Computed values

DFT (PBE) predicts that orthorhombic NbMnB2 (niobium manganese boride) (Amm2, No. 38) (ferromagnetically ordered) has a calculated Eg of 0.00 eV.
mBJ predicts that trigonal Cd2Mg6S5Se3 (P3m1, No. 156) (+3% biaxial (0001) strain at constant perpendicular cell length) has a calculated Eg of 2.60 eV.